Computed values

amorphous InGaZnO4 of low density (5.53 g/cm³), O atom (bonded to 1 In, 1 Ga and 1 Zn; to 1 In, 1 Ga and 2 Zn without the defect; 2.79 Å from the defect) at an O vacancy holding one H (charge -1; as H on metal; the missing O was bonded to 2 In and 1 Ga; nearest metals In at 1.4 Å, In at 2.1 Å, Ga at 2.7 Å, Ga at 3.2 Å and Zn at 3.2 Å)
functional: HSE06 on r²SCAN geometries
remark: such values missed their lab check; a learned potential made the glass; it may ionize in a larger cell; metals trap two of the electrons, and in HSE06 such forms are almost never as stable as charge +1
quadrupole coupling C_Q of ¹⁷O: 5.29 MHz